Calculated properties

PBEsol gives Mg3Zn3S4Te2 in P3m1, no. 156 a C44 of 11.40 GPa, a Poisson's ratio (Voigt–Reuss–Hill average) of 0.351, an isotropic aggregate VP of 4.534 km/s, a vt (polycrystal) of 2.170 km/s and a Debye temperature (elastic) of 252.6 K.